Simulation summary

Q: What does ωB97X-D3(BJ) give for gaseous HfCpCl2⁻ (singlet, anion of: dichloro(cyclopentadienyl)hafnium) (remark: a ground state's spin is unsure)?
A: The Hirshfeld charge on Hf is 0.18 e, the net Hirshfeld charge on the C₅H₅ ligand is -0.49 e and the Hirshfeld charge q(Cl) per atom is -0.34 e.

Q: What does r²SCAN + spin-orbit coupling give for delta-Al₃Ni₂ (remark: not checked against measurements)?
A: The ballistic conductance per unit area across the (0001) plane is 0.414 ×10¹⁵ S/m², the ballistic conductance per unit area across the (101̄0) plane is 0.568 ×10¹⁵ S/m², the ballistic conductance per unit area across the (112̄0) plane is 0.563 ×10¹⁵ S/m², the ballistic conductance per unit area across the (101̄1) plane is 0.535 ×10¹⁵ S/m² and the ⟨G/A⟩ in the ballistic limit, averaged over all plane normals is 0.525 ×10¹⁵ S/m².

Q: What does r²SCAN give for titanium incorporated on the hafnium sublattice in hafnium dioxide (HfO₂) in Pca2₁ (total magnetization (μB): 1 for q = +1, 0 for q = 0) (remark: the same atoms are lower as another defect; one charge would lose its carrier to a band; such values missed their lab check)?
A: The effective phonon frequency ħΩ for charge state +1 in the +1/0 configuration coordinate diagram is 25 meV, the E_rel (q = 0, from the q = +1 geometry) is 1.09 eV, the Huang–Rhys factor in charge state 0, starting from the geometry of charge state +1 is 28, the effective phonon frequency ħΩ for charge state 0 in the +1/0 configuration coordinate diagram is 32 meV and the photoluminescence linewidth at 0 K for recombination of a conduction-band electron with the defect in charge state +1 is 0.56 eV.

Task: estimate the DFT-LDA result for Dy-doped brookite TiO₂ (2 Dy on Ti sites and 1 oxygen vacancy per 16 f.u.) (stress-free, lowest-energy arrangement identified) (remark: the same calculation in r2SCAN+rVV10 missed its lab check; the rutile cell is partly reconstructed; the rutile cell can't hold a distortion that may lower it; the brookite cell is partly reconstructed; these methods wrongly put other TiO2 phases below rutile; the brookite cell's phonons weren't tested).
Answer: energy relative to rutile -37.7 meV per formula unit

Q: What does CCSD(T)//ωB97X-D3(BJ) give for the gas-phase dissociative electron attachment e⁻ + AlMe2(SH) → AlMe2 + SH⁻ (remark: not checked against measurements)?
A: The thermodynamic threshold (T = 0 K) is 1.97 eV.

Task: estimate the DD-PBE0 on r²SCAN geometries result for interstitially incorporated Ga in amorphous Al₂O₃ (defect charge +3, EF at mid-gap, mean over cells (lowest-energy site in each)) (remark: not checked against measurements; a learned potential made the glass).
Answer: solution energy (atomic Ga reference) -2.61 eV

Task: estimate the PBE0-D3(BJ) result for the gas-phase reaction Sn(NH2)3(NMe2) → Sn(NH2)3 + NMe2.
Answer: Sn-N bond length to the leaving ligand in the reactant 2.017 Å, total bond order to the leaving ligand (Wiberg-Mayer analysis) 0.78, relaxed force constant of the cleaved bond, before cleavage 271 N/m, net Bader charge on the leaving group in the reactant -0.54 e and unrelaxed electronic dissociation energy 264 kJ/mol

Q: What does rev-vdW-DF2 give for the PtS₂ (top)/H-MoTe₂ (bottom) bilayer with antiparallel alignment and AbA BaC stacking (stacking order: bottom → top, anions: uppercase, in-plane lattices: strained to match) (remark: not checked against measurements)?
A: The valence band maximum with respect to the top-surface vacuum level is -5.458 eV and the conduction band minimum relative to the top vacuum level is -4.831 eV.

Q: What does r²SCAN ΔSCF on r²SCAN+rVV10 geometries give for a C atom (in C2H4O; bonded to 3 H and C) of reacted MeCHO (bonded to the surface, from which H2O came loose) on amorphous Al₂O₃ with 7.2 OH groups/nm² (coverage = 0.90/nm2) (remark: one small patch, and a learned potential made the glass; the surface is metastable, as it has a lower form; other products may be lower)?
A: The C 1s XPS peak position on a binding-energy scale zeroed at the adsorbate-free surface's vacuum level and calibrated with one measured line is 289.83 eV.

Q: What does transition-state theory on r²SCAN+rVV10 give for the reaction O-H* + Mo(MeCp)(CO)2(NO) → O-Mo(CO)2(NO)* + MeCpH (Mo(MeCp)(CO)2(NO) = dicarbonyl(methylcyclopentadienyl)(nitrosyl)molybdenum) on methylated a-SiO₂ (SiOCH model) with 2.8 Si-CH₃ and 1.4 OH per nm² (1.45 nm² surface unit cell, gas-phase pressure of 10 Pa) (remark: not checked against measurements; one patch of a glass that a learned potential made; the slab may have a lower form)?
A: The −kB d ln k_des/d(1/T) of the gaseous product at 250 °C is 1.05 eV, the log10 of the product desorption prefactor in s⁻¹ (250 °C) is 18.5 and the log10 of the first-order rate constant for desorption of the gaseous product in s⁻¹ at 250 °C is 8.4.

Task: estimate the ωB97X-D3(BJ) result for the silyl-transfer reaction AlF₃ + Si₂H₆ → Al(SiH₃)F₂ + SiH₃F in the gas phase.
Answer: Al–F interatomic distance for the bond that reacts in the first reactant 1.64 Å, Mayer bond order (MBO) of the reactive Al–F bond in the first reactant 1.15, Al Hirshfeld charge (first reactant) 0.86 e, d(Si–Si) of the reacting bond in the second reactant 2.33 Å, Mayer bond order for the Si-Si bond of the second reactant that undergoes reaction 0.95 and Hirshfeld stockholder charge on the Si atom where the second reactant reacts 0.2 e

Task: estimate the PBE0-D3(BJ) result for gaseous InCl3(NMe3).
Answer: coordination bond length In-Cl, central atom to ligand 2.336 Å, coordination bond length In-N, central atom to ligand 2.278 Å, IAO charge on the central In 0.95 e and Q_Bader of the central In 1.66 e

Q: What does r²SCAN give for the phosphorus interstitial in HZO (HfZrO₄) in P2₁ (chemically ordered alloy) (remark: the guest may have taken a host atom's site)?
A: The minimum P–Hf interatomic distance in charge state -3 is 2.37 Å.

Task: estimate the r²SCAN+rVV10 result for MoF6 adsorbed on fluorinated β-Ga2O3(010), with 2.9 terminal F and 8.7 bridging F per nm² (coverage 0.73 per nm², intact) (remark: the surface is metastable, as it has a lower form).
Answer: adsorbate net charge from Bader analysis -0.10 e and adsorbate-induced shift of the vacuum level -0.47 eV

Q: What does PBEsol on HSE06 geometries give for the mean line of the regular In atoms inside the amorphous InGaZnO4 in a stack of model 2 of the amorphous SiO₂/amorphous InGaZnO₄ heterostructure (remark: one small model of the interface)?
A: The atom-to-atom standard deviation σ of the In 3d chemical shift (initial state) is 0.25 eV.

Q: What does GGA-PBEsol give for cobalt incorporated on the silicon sublattice in dinickel silicide (Ni₂Si) in Pnma?
A: The Co defect site moment along the supercell's total magnetic moment is 1.62 μ_B.